When K1 O1 (space group P6_3/mmc) is calculated with GLLB-SC (remark: doubtful), the hole mass (harmonic mean over directions) is 2.996 m_e.

When S1 Sn2 Te1 (space group Amm2) is calculated with rev-vdW-DF2, the volume is 28.1 Å³ per atom.